First-principles data

- trigonal Cu2Co3O5 [No. 164]: r2SCAN+U volume per atom 10.2 Å³ per atom
- monoclinic AlHTe [No. 14]: r2SCAN+rVV10 volume per atom 21.0 Å³ per atom
- La2AlO4 [P63/mmc]: DFT (r2SCAN) volume per atom 14.6 Å³ per atom
- tetragonal YRuGaSb3 [No. 139]: r2SCAN+rVV10 volume per atom 22.9 Å³ per atom
- ReSeS [F-43m]: r2SCAN+rVV10 volume per atom 18.7 Å³ per atom
- orthorhombic YNiNbO5 [No. 55]: r2SCAN+U volume per atom 11.9 Å³ per atom
- rhombohedral CaCo3Fe8O16 [No. 160]: r2SCAN+U volume per atom 11.2 Å³ per atom
- V3MnO [Pm-3m], no spin: DFT (r2SCAN) volume per atom 11.4 Å³ per atom